DFT results

Cu2Ag3PdSn2 (Pm); BLYP (remark: doubtful: it includes the strain energy of another functional's geometry); formation energy referenced to the Pmm2 phases of Cu3Ag3Sn2 and Ag3Pd3Sn2: -12.01 meV/atom